Li3MnO4 (lithium manganate(V)) (Pmn21, no. 31) by HSE => maximum on-site magnetic moment 1.57 μ_B, magnetisation μ0M 0.00 T, ferromagnetic stabilization energy relative to the lowest competing magnetic order 0.0 meV per magnetic atom
Al2Fe2Mn2MoTa (R-3m, no. 166) by r²SCAN => maximum on-site magnetic moment 2.75 μ_B, magnetisation μ0M 0.00 T, unsigned degree of spin polarisation at EF 0.00 %, ferromagnetic stabilization energy relative to the lowest competing magnetic order -57.8 meV per magnetic atom
BaNbSe5Zr (P-6, no. 174) by r²SCAN => maximum on-site magnetic moment 0.61 μ_B, magnetisation μ0M 0.05 T, unsigned degree of spin polarisation at EF 89 %, ferromagnetic stabilization energy relative to the lowest competing magnetic order 7 meV per magnetic atom
Cl5YbZn (C2/m, no. 12) by r²SCAN => maximum on-site magnetic moment 0.86 μ_B, magnetisation μ0M 0.00 T, ferromagnetic stabilization energy relative to the lowest competing magnetic order -2.4 meV per magnetic atom
Sc2VN3 (P-3m1) by r²SCAN => maximum on-site magnetic moment 1.21 μ_B, magnetisation μ0M 0.00 T, unsigned degree of spin polarisation at EF 0.00 %, ferromagnetic stabilization energy relative to the lowest competing magnetic order -106.4 meV per magnetic atom
SnVF4 (P21/c) by r2SCAN+U+rVV10 (remark: the magnetic order is undecided) => maximum on-site magnetic moment 1.65 μ_B, magnetisation μ0M 0.28 T, unsigned degree of spin polarisation at EF 54 %, ferromagnetic stabilization energy relative to the lowest competing magnetic order 0.0 meV per magnetic atom
NiPt2V (I4/mmm, no. 139) by r²SCAN => maximum on-site magnetic moment 1.05 μ_B, magnetisation μ0M 0.00 T, unsigned degree of spin polarisation at EF 0.00 %, ferromagnetic stabilization energy relative to the lowest competing magnetic order -25 meV per magnetic atom
Mn5AgGe4 (P31m) by r²SCAN (remark: the magnetic order is undecided) => maximum on-site magnetic moment 3.69 μ_B, magnetisation μ0M 0.00 T, unsigned degree of spin polarisation at EF 0.00 %, ferromagnetic stabilization energy relative to the lowest competing magnetic order -1 meV per magnetic atom
FeMn3Nb2 (P63/mmc, no. 194) by r²SCAN => maximum on-site magnetic moment 2.44 μ_B, magnetisation μ0M 0.00 T, unsigned degree of spin polarisation at EF 0.00 %, ferromagnetic stabilization energy relative to the lowest competing magnetic order -78.8 meV per magnetic atom
Sr2YMnO5 (C2/m) by r2SCAN+U => maximum on-site magnetic moment 3.18 μ_B, magnetisation μ0M 0.00 T, ferromagnetic stabilization energy relative to the lowest competing magnetic order -28 meV per magnetic atom
Mn2NiSc4Ti (R-3m, no. 166) by r²SCAN => maximum on-site magnetic moment 3.29 μ_B, magnetisation μ0M 0.28 T, unsigned degree of spin polarisation at EF 14 %, ferromagnetic stabilization energy relative to the lowest competing magnetic order 9 meV per magnetic atom
Fe4Ni2Pt (Cmmm, no. 65) by r²SCAN => maximum on-site magnetic moment 3.13 μ_B, magnetisation μ0M 1.85 T, unsigned degree of spin polarisation at EF 60 %, ferromagnetic stabilization energy relative to the lowest competing magnetic order 59 meV per magnetic atom
BiGaMn2Te4Zn2 (Imm2, no. 44) by r2SCAN+rVV10 => maximum on-site magnetic moment 4.33 μ_B, magnetisation μ0M 0.00 T, ferromagnetic stabilization energy relative to the lowest competing magnetic order -65 meV per magnetic atom
In2Sn5V3 (P6/mmm, no. 191) by r²SCAN (remark: the magnetic order is undecided) => maximum on-site magnetic moment 1.22 μ_B, magnetisation μ0M 0.03 T, unsigned degree of spin polarisation at EF 5 %, ferromagnetic stabilization energy relative to the lowest competing magnetic order -10 meV per magnetic atom
FeSc3O6 (C2/c) by r2SCAN+U => maximum on-site magnetic moment 4.03 μ_B, magnetisation μ0M 0.00 T, ferromagnetic stabilization energy relative to the lowest competing magnetic order -51 meV per magnetic atom
Co3MnSe4 (P2/m) by r2SCAN+rVV10 (remark: the magnetic order is undecided) => maximum on-site magnetic moment 4.00 μ_B, magnetisation μ0M 0.36 T, unsigned degree of spin polarisation at EF 98 %, ferromagnetic stabilization energy relative to the lowest competing magnetic order -3 meV per magnetic atom